When Ga on Al's site next to O on N's site in wurtzite AlN [P63mc] (charge 0, spin 1/2, about Cs symmetry, nucleus: Al with 4 N at 1.87 to 1.90 Å, 3.09 Å from the atom with the most spin, mean of 2 alike) is calculated with PBEsol on HSE06 geometries (remark: this charge is never the stable one), the ²⁷Al C_Q is 1.92 MHz and the local spin population from Voronoi analysis is 0.010 electrons.
We ran HSE on Zn on Al's site next to Zr on Al's site in alpha-Al2O3 [R-3c] (charge +1, spin 1/2, about C1 symmetry, nucleus: Al with 6 O at 1.85 to 2.02 Å, 2.02 Å from the atom with the most spin) and found that its ²⁷Al C_Q is 4.04 MHz, its asymmetry parameter η is 0.65, its local spin population from Voronoi analysis is -0.005 electrons, its local s-channel spin population (PAW-sphere projection) is -0.001 electrons, its N_p↑ − N_p↓ in the atom's PAW sphere is -0.002 electrons and its integrated d spin density inside the atomic PAW sphere is -0.001 electrons.